DFT results

| Crystal | Space group | Case | Method | Remark | Substitutional energy [eV] |
|---|---|---|---|---|---|
| NbIr | Pmma | point defect Hf<sub>Nb</sub> (site 1 of 2), 1 in 12 | GGA-PBEsol | - | -0.33 |
| Cu<sub>2</sub>ZnSnSe<sub>3</sub>Te | Cm | point defect Au<sub>Zn</sub>, 1 in 4 | r²SCAN | - | 1.54 |
| Ge<sub>4</sub>SSe<sub>3</sub> | P2<sub>1</sub> | point defect Sb<sub>Ge</sub> (site 4 of 4), 1 in 16 | HSE | doubtful: it includes the strain energy of another functional's geometry | 1.03 |
| In5Ga3Te4Se4 | P3m1 | P substituting for Se (site 2 of 4), 1 in 12 | r2SCAN+D3(BJ)-ATM | doubtful: it includes the strain energy of another functional's geometry | 1.44 |